Simulation summary

According to DFT-LDA, intermetallic Zr2Ir(101) surface [I4/mcm] (8.5 Å film) has a DOS within ~0.2 eV of EF of 1.080 states/eV per atom.

According to r2SCAN meta-GGA, D022 NbPd3(100) surface [I4/mmm] (7.9 Å film) has a DOS within ~0.2 eV of EF of 0.876 states/eV per atom.